First-principles data

According to EAM (force field), Co₃Pt₂Pd₃ (space group P4mm, #99) has a bulk modulus of 228 GPa.
According to r2SCAN+rVV10, AuAgIn₃ (space group C2, #5) has a calculated band gap of 0.00 eV.
According to r2SCAN+rVV10, ordered W₀.₅Mo₀.₅S₁.₅Se₀.₅ (space group Cm, #8) (under biaxial strain of +1.5% in the (100) plane) has a hole mass (harmonic mean over directions) of 0.626 m_e.
At the r2SCAN level, Fe₆PdNi (space group P4/mmm, #123) (under biaxial strain of -3% in the (001) plane) shows a net magnetic moment of 2.25 μB per atom.
At the PBE level, Ba₃ZrSn₂O₉ (space group P4/mmm, #123) (under biaxial strain of +2.4% in the (001) plane, other dimensions fixed) shows a hole mass (harmonic mean over directions) of 2.042 m_e, an energy relative to the unstrained cell of 15.78 meV/atom and a mean in-plane stress, positive in tension of 7.031 GPa.
According to HSE06@PBE, Bi₃AsS₃ (space group R3m, #160) has a calculated smallest direct gap of 2.048 eV.
According to PET-OMat-S (machine-learned potential), rock-salt HfC (space group Fm3̄m, #225) (under biaxial strain of -3% in the (001) plane, other dimensions fixed) (remark: without LO-TO splitting) has a highest zone-center phonon frequency of 472 cm⁻¹.
According to PBE, BaSrScNbO6 (space group P4/nmm) (-3.6% uniaxial strain along [110], other dimensions held) (remark: doubtful) has an energy relative to the unstrained cell of 19.48 meV/atom.
At the PBE level, Mg5STe4 (space group I4/mmm) shows a density of 4.395 g/cm³, a mean distance to the nearest neighbour of 2.785 Å, a lattice constant a of 4.143 Å, a lattice constant c of 29.23 Å and a mean distance from the Mg site to its 6 nearest neighbours of 2.933 Å.
According to PBEsol, ordered Ta₀.₂₅Nb₀.₇₅C (space group Pm3̄m, #221) has a volume of 11.0 Å³ per atom.
At the PBE level, TiPd3Al2 (space group P-3m1) shows a volume of 15.1 Å³ per atom.
At the rev-vdW-DF2 level, ordered MoS₀.₂₅Se₀.₂₅Te₁.₅ (space group P3m1, #156) shows a volume of 23.7 Å³ per atom.